First-principles data

r2SCAN+rVV10 run on gallium iodide GaI (space group Cmcm) finished: density ρ = 5.20 g/cm3, signed distance to the hull of all other phases (positive above) = 77 meV per atom, crystal binding energy relative to isolated atoms = 2.54 eV per atom
r2SCAN+rVV10 run on Pb3O2F2 (space group Immm) finished: density ρ = 8.81 g/cm3, crystal binding energy relative to isolated atoms = 4.09 eV per atom
r²SCAN run on thorium phosphide Th5P6 (space group C2/m) finished: density ρ = 7.33 g/cm3, crystal binding energy relative to isolated atoms = 6.06 eV per atom, density of states at the Fermi level = 0.43 per eV per atom
r²SCAN run on Sc2NSe (space group P63/mmc) finished: density ρ = 4.94 g/cm3, signed distance to the hull of all other phases (positive above) = 82 meV per atom, crystal binding energy relative to isolated atoms = 5.77 eV per atom, density of states at the Fermi level = 0.47 per eV per atom
r2SCAN+rVV10 run on Na4SnSb3 (space group Pmm2) finished: density ρ = 4.61 g/cm3, signed distance to the hull of all other phases (positive above) = 42 meV per atom, crystal binding energy relative to isolated atoms = 2.44 eV per atom, density of states at the Fermi level = 0.16 per eV per atom
r²SCAN run on strontium tungsten nitride Sr3WN4 (space group P-421c) finished: density ρ = 6.02 g/cm3, signed distance to the hull of all other phases (positive above) = 139 meV per atom, crystal binding energy relative to isolated atoms = 5.11 eV per atom
r²SCAN run on layered perovskite Sr2Nb2O7 (space group Cmc21) finished: density ρ = 5.15 g/cm3, signed distance to the hull of all other phases (positive above) = -9 meV per atom, crystal binding energy relative to isolated atoms = 6.50 eV per atom [observed: density 5.1 g/cm³ (X-ray density)]
PBEsol run on Th2SbTe5 (space group Amm2) finished: density ρ = 8.36 g/cm3, density of states at the Fermi level = 0.39 per eV per atom